When the reaction Ru(EtCp)* + H2 → RuH* + EtCpH on Ru(EtCp)(dmpd)-exposed amorphous HfO2 (6.7 OH·nm⁻²) carrying O-Ru(EtCp)* from reaction with O-H*, with Hdmpd released (1.19 nm² supercell) is calculated with HSE06-D3(BJ)//r2SCAN+rVV10 (remark: not checked against measurements; from a constrained structure, not a true saddle; one patch of a glass that a learned potential made; the reference surface relaxed to a lower form), the activation barrier relative to the adsorbed state is 0.79 eV and the ETS relative to the separated reactants is 0.56 eV.

We ran transition-state theory on r2SCAN+rVV10 on H2O adsorbed on a full inhibitor layer of 1-octanethiol (bound by OctSH → C8H17S* + ½ H2; 5.7 per nm²) on bare Ru(0001) surface (1.57 nm² supercell, gas pressure 10 Pa) (remark: this method missed its lab check on layers' densities and losses) and found that its log10(θ) at adsorption-desorption equilibrium for the intact molecule, 250 °C, reactions ignored is -8.7.

We ran r2SCAN+rVV10 on the reaction Mo(PhEt)(PhEt·H)* + H2 → MoH(PhEt)(PhEt·H)* + H* (with that H on an atom that held the fragment) on β-Si3N4(0001) with 6.0 OH and 6.0 NH per nm², carrying the product of O-H* + Mo(PhEt)2 → O-Mo(PhEt)(PhEt·H)* (1.50 nm² cell) (remark: the reference surface relaxed to a lower form; the slab has a lower form; the surface rearranged as it relaxed) and found that its transition-state Bader charge of the reacting O atom is -1.57 e and its transition-state Bader charge of the reacting Mo atom is 1.33 e.

When the initial uptake of tetrakis(ethylmethylamido)hafnium with no inhibitor on clean copper (111) versus OH-terminated amorphous HfO2 (6.7 OH/nm²) (precursor gas at 10 Pa) is calculated with transition-state theory on optB88-vdW//r2SCAN+rVV10 (no better than guessing on published processes) (remark: r2SCAN+rVV10 missed its lab check on sticking probabilities; first steps on ideal surfaces, not a film's selectivity; one patch of a glass that a learned potential made; this approach missed its lab check on selectivity; uptake on Cu(111) may be too high; uptake on HfO2 may be too high), the log10(R_Cu(111)/R_HfO2) for uptake at 150 °C is 0.0, the log10(R_Cu(111)/R_HfO2) for uptake at 250 °C is 0.0 and the log10(R_Cu(111)/R_HfO2) for uptake at 350 °C is -0.3.

When the reaction [C6H5N]H* + Ru(EtCp)2 → [C6H5N]Ru(EtCp)* + EtCpH (Ru(EtCp)2 = bis(ethylcyclopentadienyl)ruthenium) at a full inhibitor layer of aniline (bound by aniline → C6H6N* + ½ H2; 2.7 per nm²) on bare W(110) surface (1.48 nm² supercell, gas pressure 10 Pa) is calculated with transition-state theory on optB88-vdW//r2SCAN+rVV10 (remark: not checked against measurements; an upper limit; with estimated vibrations), the base-10 logarithm of the unimolecular rate constant from the adsorbed state in s⁻¹ at 250 °C is -15.8.

When the reaction [C6H5S]* + Mo(CO)6 → [C6H5S]Mo(CO)5* + CO at a full inhibitor layer of benzenethiol (bound by PhSH → C6H5S* + ½ H2; 2.8 per nm²) on bare TiN(100) (1.78 nm² cell, gas at 10 Pa) is calculated with transition-state theory on r2SCAN+rVV10 (remark: not checked against measurements; an unconfirmed saddle; with estimated vibrations), the common logarithm of the rate coefficient for the reverse process (per second) at 250 °C is 6.5 and the log10 of the reaction probability at 250 °C is -12.4.

We ran transition-state theory on optB88-vdW//r2SCAN+rVV10 on the reaction CCTBA → Co2(CO)5(C6H10)* + CO (CCTBA = dicobalt hexacarbonyl tert-butylacetylene) on a-SiO2 (4.1 OH/nm²) (1.45 nm² supercell, gas pressure 10 Pa) (remark: r2SCAN+rVV10 missed its lab check on sticking probabilities; an approximate top, which may be no true saddle; an unconfirmed saddle; one patch of a glass that a learned potential made; the saddle may be that of another motion; the slab has a lower form; with estimated vibrations) and found that its base-10 logarithm of the per-site net rate in s⁻¹ at 150 °C, assuming no competing reactions is -4.5, its base-10 logarithm of the per-site net rate in s⁻¹ at 250 °C, assuming no competing reactions is -3.7, its base-10 logarithm of the per-site net rate in s⁻¹ at 350 °C, assuming no competing reactions is -3.1 and its base-10 logarithm of the per-site net rate in s⁻¹ at 450 °C, assuming no competing reactions is -2.7.

We ran r2SCAN+rVV10 on tricarbonyl(trimethylenemethane)ruthenium adsorbed on a full inhibitor layer of 1,2,4-triazole (bound by triazole → C2H2N3* + ½ H2; 5.4 per nm²) on bare Cu(111) surface (1.48 nm² supercell) and found that its nearest-neighbour distance from the molecule's H to inhibitor N is 2.65 angstrom, its precursor Ru height above the top non-hydrogen atom of the undisturbed layer is 4.0 angstrom and its net Bader charge of the adsorbed molecule is 0.01 e.

We ran transition-state theory on r2SCAN+rVV10 on the reaction O-[C4H12NSi]* + HfCl4 → O-HfCl3* + [C4H12NSi]Cl at a full inhibitor layer of bis(dimethylamino)dimethylsilane (bound by SiMe2(NMe2)2 + H* → SiC4H12N* + C2H7N; 2.0 per nm²), less one molecule per cell, on amorphous MoO3 surface bearing 4.1 OH groups per square nanometer, a model of the native oxide on Mo metal (1.46 nm² supercell, gas pressure 10 Pa) (remark: not checked against measurements; a surface atom is drawn up, over an unknown barrier; from a constrained structure, not a true saddle; one patch of a glass that a learned potential made; the reference layer relaxed to a lower form; with estimated vibrations) and found that its log10 of the frequency factor for reaction of the adsorbed molecule in s⁻¹ at 250 °C is 13.1 and its base-10 logarithm of the unimolecular rate constant from the adsorbed state in s⁻¹ at 250 °C is -4.5.

When the reaction O-H* + MoO2(acac)2 → O-MoO2(acac)* + Hacac (MoO2(acac)2 = bis(acetylacetonato)dioxomolybdenum) at a full inhibitor layer of acetic acid (bound by AcOH + OH* → C2H3O2* + H2O; 5.4 per nm²) on amorphous Al2O3 with 7.2 OH per nm² (1.11 nm² cell, gas at 10 Pa) is calculated with transition-state theory on r2SCAN+rVV10 (remark: not checked against measurements; crowded by its periodic images; one patch of a glass that a learned potential made; the inhibitors move aside, over an unknown barrier; the reference layer relaxed to a lower form; the slab has a lower form; with estimated vibrations), the base-10 logarithm of the per-site net rate in s⁻¹ at 150 °C, assuming no competing reactions is -26.0, the base-10 logarithm of the per-site net rate in s⁻¹ at 250 °C, assuming no competing reactions is -21.9 and the base-10 logarithm of the per-site net rate in s⁻¹ at 350 °C, assuming no competing reactions is -19.1.